We ran rVV10 on N substituting for S (next to 1 Ti) in Ti2Sn3S6Se4 [P-1] (1 in 12) and found that its energy of substitution is 1.95 eV.
When a neutral F vacancy defect (3-fold site) in BiF₃ (bismuth trifluoride) [Pnma] (32-atom simulation cell) is calculated with HSE06 hybrid DFT, the mean outward relaxation of the nearest neighbours around the defect is -0.006 angstrom and the largest atomic shift in the host crystal is 0.365 angstrom.